| Crystal | System | Functional | Remark | ΔE_mix vs. isostructural 2D Al6Se5S and 2D Ga6Se5S [meV/atom] |
|---|---|---|---|---|
| Al4Ga2Se5S | sheet | PW91 | doubtful: it includes the strain energy of another functional's geometry | -12.28 |
| Al2Ga4Se5S | sheet | GGA-PBEsol | doubtful: the cell and its end members may not have kept one structure | -9.012 |